RPA@r2SCAN run on AgPdV2 (No. 123) finished: formation enthalpy = 0.08 eV atom⁻¹
HISS run on C4H9NO4Se (No. 7), at a pressure of 3 GPa finished: calculated minimum direct band gap = 5.692 eV, hole effective mass (harmonic mean over directions) = 1.569 m_0
SevenNet-l3i5 (machine-learned potential) run on Cu2ScYO4 (No. 164) (remark: without LO-TO splitting) finished: highest Γ-point phonon frequency = 727 cm⁻¹
EAM (force field) run on Co12Mo2WTa (No. 187), (0001) plane strained biaxially by +2% finished: cell volume per atom = 12.5 Å^3/atom